Simulation summary

[DFT-r2SCAN] Heusler Co2MnGa, dilute solid solution of aluminum (remark: it replaces Ga): ΔH_sol at saturation = 0.09 eV, volume change of the host lattice = -0.4 Å³ per solute atom
[DFT-r2SCAN] L12 Mn3Ge in No. 221, dilute solid solution of zirconium (remark: it replaces Mn): ΔH_sol at saturation = 1.56 eV, volume change of the host lattice = 15.0 Å³ per solute atom, impurity magnetic moment = 0.3 Bohr magnetons
[DFT-r2SCAN] C49 TiSi2 in Cmcm, dilute Ge solute (remark: it replaces Si): ΔH_sol at saturation = 0.27 eV, volume change of the host lattice = 2.5 Å³ per solute atom
[DFT-r2SCAN] Mn2Co2Al7 in C2/m, dilute Ta solute (remark: it replaces Co): ΔH_sol at saturation = 1.13 eV, volume change of the host lattice = 10.3 Å³ per solute atom, impurity magnetic moment = 0.5 Bohr magnetons
[DFT-r2SCAN] Ti2AlC MAX phase in P63/mmc, dilute Cu solute (remark: it replaces Al): ΔH_sol at saturation = 1.04 eV, volume change of the host lattice = -2.9 Å³ per solute atom
[DFT-r2SCAN] FeB-type HfSi, dilute solid solution of gallium (remark: it replaces Si): ΔH_sol at saturation = -0.06 eV, volume change of the host lattice = 2.9 Å³ per solute atom
[DFT-r2SCAN] Mn3Pd5 in No. 65, dilute solid solution of silicon (remark: it replaces Mn): ΔH_sol at saturation = 0.15 eV, volume change of the host lattice = -3.5 Å³ per solute atom
[r2SCAN+rVV10] orthorhombic PdSe2 in No. 61, dilute solid solution of silicon (remark: it replaces Se): ΔH_sol at saturation = 1.39 eV, volume change of the host lattice = -4.3 Å³ per solute atom